Computed values

Crystal  Space group  System  Functional  Remark  Result
N₃NbTa₂  #143  Sb incorporated on the Ta sublattice (site 4 of 4), 25% Sb doping  GGA-PBEsol  -  density of states within about 0.4 eV of the Fermi level 0.296 states/eV per atom
CoNi₂Si₆  #71  -  r2SCAN+rVV10  -  density of states within about 0.4 eV of the Fermi level 0.134 states/eV per atom
Mo2Cr2CN3  P3m1  W substituting for Mo (next to 3 C and 3 N), 25% W  GGA-PBEsol  -  density of states within about 0.4 eV of the Fermi level 0.515 states/eV per atom
D023 Al₃Zr  -  -  rev-vdW-DF2  -  density of states within about 0.4 eV of the Fermi level 0.270 states/eV per atom
AlCuPt₂  #123  In incorporated on the Al sublattice, substitution level 1/8  GGA-PBE  -  density of states within about 0.4 eV of the Fermi level 0.212 states/eV per atom
Al₂Cu  #164  Co incorporated on the Cu sublattice, substitution level 1/9  LDA  doubtful  density of states within about 0.4 eV of the Fermi level 0.312 states/eV per atom
CrN  I4/mmm  O substituting for N, 1 in 16  vdW-DF  doubtful  density of states within about 0.4 eV of the Fermi level 0.431 states/eV per atom; spin polarisation near the Fermi level 3.02 %
NbMo3S8  Pmm2  neutral S vacancy (site 2 of 4), 24-atom cell  GFN1-xTB (tight binding)  doubtful: it relaxed to a cell whose proportions differ from the given one's by over 8%  density of states within about 0.4 eV of the Fermi level 0.414 states/eV per atom
IrPtAl2  P4/mmm  neutral Al vacancy, 32-atom cell  GGA-PBE  -  density of states within about 0.4 eV of the Fermi level 0.231 states/eV per atom
WN  P63mc  -  r²SCAN  -  density of states within about 0.4 eV of the Fermi level 0.654 states/eV per atom
CsCl-type CoFe  -  neutral Co vacancy, 32-atom supercell  GGA-PBEsol  doubtful  density of states within about 0.4 eV of the Fermi level 0.701 states/eV per atom; spin polarisation near the Fermi level -53.22 %
MoTe₄V  #187  -  rev-vdW-DF2  -  density of states within about 0.4 eV of the Fermi level 0.365 states/eV per atom; spin polarisation near the Fermi level -17.52 %; largest spin moment on one atom 0.844 μB
ScAuGe  P63mc  neutral Ge vacancy, 36-atom cell  r²SCAN  doubtful  density of states within about 0.4 eV of the Fermi level 0.292 states/eV per atom
delta-MoN  #186  neutral Mo vacancy (site 1 of 2), 32-atom supercell  GGA-PBE  -  density of states within about 0.4 eV of the Fermi level 0.428 states/eV per atom
ZrTi3N4  Pm-3m  neutral N vacancy (next to 6 Ti), 32-atom cell  GGA-PBEsol  -  density of states within about 0.4 eV of the Fermi level 0.394 states/eV per atom
GaHf₂Sb₃  #115  W incorporated on the Hf sublattice, 12.5% W doping  GGA-PBEsol  -  density of states within about 0.4 eV of the Fermi level 0.338 states/eV per atom
CaCuP  #194  S incorporated on the P sublattice, substitution level 1/8  LDA  doubtful  density of states within about 0.4 eV of the Fermi level 0.241 states/eV per atom
CCaNa₄S  #187  Cl incorporated on the S sublattice, substitution level 1/4  GGA-PBEsol  -  density of states within about 0.4 eV of the Fermi level 0.172 states/eV per atom
SnSi3C2Ge2  P3m1  -  RPBE  doubtful  density of states within about 0.4 eV of the Fermi level 0.108 states/eV per atom
FeCo8Se6S2  I4/mmm  -  GGA-PBE  -  density of states within about 0.4 eV of the Fermi level 0.552 states/eV per atom
Fe3N  P6322  neutral C interstitial, 24-atom cell  LAK  -  density of states within about 0.4 eV of the Fermi level 0.671 states/eV per atom; spin polarisation near the Fermi level -17.20 %; net spin moment of the cell 43.35 μB; largest spin moment on one atom 2.695 μB
C₄NbSi₂Ta  #156  Ga incorporated on the Si sublattice (site 1 of 2), substitution level 1/8  GGA-PBEsol  -  density of states within about 0.4 eV of the Fermi level 0.346 states/eV per atom
TiCr2Mo3N6  P-31m  -  AM05  -  density of states within about 0.4 eV of the Fermi level 0.552 states/eV per atom; spin polarisation near the Fermi level 14.93 %; largest spin moment on one atom 0.819 μB
GeSiSn₂  #156  As incorporated on the Si sublattice (next to 4 Sn), substitution level 1/8  r²SCAN  -  density of states within about 0.4 eV of the Fermi level 0.181 states/eV per atom